{"formula": "Pd2TiNiGe2", "sg": "No. 187", "xc": "PET-OMat-S (machine-learned potential)", "elastic constant C11 [GPa]": 145.3, "elastic constant C12 [GPa]": 202.5, "elastic constant C13 [GPa]": 74.53, "elastic constant C33 [GPa]": 276.9, "elastic constant C44 [GPa]": 9.15}
{"formula": "NaICl2", "sg": "No. 166", "xc": "PBEsol+D3(BJ)", "remark": "doubtful: the cell is unstable against strain in DFT", "elastic constant C11 [GPa]": 17.08, "elastic constant C12 [GPa]": 29.26, "elastic constant C13 [GPa]": 9.87, "elastic constant C33 [GPa]": 30.84, "elastic constant C44 [GPa]": 11.84}
{"formula": "Al3C2Si", "sg": "P63/mmc", "xc": "SevenNet-l3i5 (machine-learned potential)", "remark": "doubtful: it relaxed to a cell whose proportions differ from the given one's by over 8%", "elastic constant C11 [GPa]": 201.7, "elastic constant C12 [GPa]": 84.23, "elastic constant C13 [GPa]": 40.08, "elastic constant C33 [GPa]": 168.0, "elastic constant C44 [GPa]": -3.49}
{"formula": "Co2Cu", "sg": "No. 123", "xc": "SevenNet-l3i5 (machine-learned potential)", "remark": "doubtful: the cell is unstable against strain in DFT", "elastic constant C11 [GPa]": 203.1, "elastic constant C12 [GPa]": 23.90, "elastic constant C13 [GPa]": 132.4, "elastic constant C33 [GPa]": 220.6, "elastic constant C44 [GPa]": 88.03}
{"formula": "CaZnNI", "sg": "No. 160", "xc": "PET-MAD-S 1.6+D3(BJ) (machine-learned potential)", "remark": "doubtful: the cell is unstable against strain in DFT", "elastic constant C11 [GPa]": 138.1, "elastic constant C12 [GPa]": 58.23, "elastic constant C13 [GPa]": 23.08, "elastic constant C33 [GPa]": 102.9, "elastic constant C44 [GPa]": -22.64}
{"formula": "WAl", "sg": "No. 123", "xc": "MACE-MPA-0 (machine-learned potential)", "remark": "doubtful: the cell is unstable against strain in DFT", "elastic constant C11 [GPa]": 413.7, "elastic constant C12 [GPa]": 222.2, "elastic constant C13 [GPa]": 142.4, "elastic constant C33 [GPa]": 288.2, "elastic constant C44 [GPa]": 57.02}
{"formula": "LiCuFBr", "sg": "R3m", "xc": "GGA-PBE", "elastic constant C11 [GPa]": 22.92, "elastic constant C12 [GPa]": 37.28, "elastic constant C13 [GPa]": 20.70, "elastic constant C33 [GPa]": 47.93, "elastic constant C44 [GPa]": 5.35}
{"formula": "CdPbPSb", "sg": "No. 160", "xc": "PET-OMAD-S (machine-learned potential)", "elastic constant C11 [GPa]": 47.04, "elastic constant C12 [GPa]": 47.56, "elastic constant C13 [GPa]": 34.00, "elastic constant C33 [GPa]": 60.73, "elastic constant C44 [GPa]": 12.07}